Simulation summary

[r2SCAN] CdO (Pm-3n): formation enthalpy = -1.09 eV/atom [observed: CdO (monteponite, Fm-3m): formation enthalpy = -258.2 kJ/mol, or -1.338 eV/atom]
[BEEF-vdW] rhombohedral Ti8Pb3SiN4 (R-3m) (remark: doubtful: it includes the strain energy of another functional's geometry): formation enthalpy = -0.84 eV/atom
[OFR2] tetragonal MgY2Ag (P4/mmm) (remark: doubtful: it includes the strain energy of another functional's geometry): formation enthalpy = -0.20 eV/atom
[PET-OMat-S (machine-learned potential)] tetragonal CuNiCo6Al4 (I4/mmm): formation enthalpy = -0.30 eV/atom
[r2SCAN] orthorhombic Hf5ZrRu6 (Cmmm): formation enthalpy = -0.84 eV/atom
[PET-OMat-S (machine-learned potential)] AuInBi (P63mc): formation enthalpy = -0.09 eV/atom
[PET-MAD-S 1.6 (machine-learned potential)] hexagonal Ti2W2AlC3 (P-6m2): formation enthalpy = -0.46 eV/atom
[r2SCAN] trigonal HfPd2P2 (P-3m1): formation enthalpy = -0.82 eV/atom